Al8YLa3 (space group P3m1) by r2SCAN meta-GGA => plasma frequency 3.36 eV, rms Fermi velocity 3.80 ×10⁵ m/s, resistivity times mean free path 18.3 ×10⁻¹⁶ Ω m², lowest plasma frequency 3.24 eV, highest plasma frequency 3.58 eV, resistivity times mean free path along best axis 16.2 ×10⁻¹⁶ Ω m²
Cu2Na2Si4O11 (space group P-1) by r2SCAN shifted to the HSE06 gap => onset of direct absorption at 1 per μm 4.65 eV, theoretical onset above band gap 0.21 eV, onset of direct absorption at 10 per μm 4.66 eV, direct absorption at 589 nm 0.00 per μm, efficiency of an ideal solar cell 0.5 μm thick by direct absorption 0.0 %